Calculated properties

Q: What does GGA-PBEsol give for a (11-1)-oriented surface of Cd-Ga-Bi compound Cd2GaBi5 (space group Cm)?
A: The surface energy is 0.4 J/m².

Q: What does r2SCAN+rVV10 give for the (210) surface of Sn3Te (space group P4/mmm)?
A: The surface energy is 0.5 J/m².

Q: What does r²SCAN give for a (111)-oriented surface of B2 LaIn?
A: The surface energy is 0.9 J/m².

Q: What does r²SCAN give for the (112) surface of HfAl2Ge (space group I4/mmm)?
A: The surface energy is 1.1 J/m².